We ran HSE06+D3(BJ) on Ge1 I1 La1 Zn1 (space group #166) and found that its calculated direct gap E_g,dir is 1.295 eV.
We ran LDA on Co3 Fe1 Sc2 (space group #166) (-1.6% biaxial strain parallel to (0001)) and found that its magnetic moment per atom is 0.30 μ_B/atom.